Calculated properties

At the TASK on r²SCAN+rVV10 geometries level, an MFM capacitor at 0 V (ferroelectric: Pca21 Hf0.5Zr0.5O2 (111), both electrodes: Pt (111)) (6 cation planes thick, ordered alloy, fcc Pt strained to fit the film, abrupt single-domain model, polarization counted from cubic fluorite, with 1 O removed for each outermost cation at its top interface, polarized away from the top interface) (remark: not checked against measurements) shows an out-of-plane internal field E_int in the film (positive if parallel to the polarization) of 6.2 MV/cm.
At the LAK on r²SCAN geometries level, an O atom (bonded to 1 In and 3 Zn; 3.40 Å from the defect) at interstitial H (charge -1; as a hydroxyl; nearest metals Zn at 2.4 Å, Zn at 2.5 Å, Zn at 2.5 Å, Zn at 2.5 Å and In at 3.1 Å) in amorphous In-Zn-O with In:Zn = 1:2 (remark: such values missed their lab check; a learned potential made the glass; it may ionize in a larger cell; metals trap two of the electrons, and in HSE06 such forms are almost never as stable as charge +1; includes a lasting rearrangement of the glass) shows a ¹⁷O NMR quadrupolar coupling parameter C_Q of 1.62 MHz.